First-principles data

compound, symmetry, method, bulk modulus [GPa], expt.
TaNi12Si3, Im-3m, r2SCAN meta-GGA, 239, -
rhombohedral CdAlSbSe, R3m, r2SCAN meta-GGA, 53, -
rhombohedral Dy2O3, R-3m, r2SCAN meta-GGA, 152, Dy2O3 (Ia-3): bulk modulus = 150 GPa (293 K)
monoclinic Hf2V3N5, C2/m, r2SCAN meta-GGA, 250, -